1. Cr₄LuSi₂ (No. 58): r2SCAN calculated energy gap 0.00 eV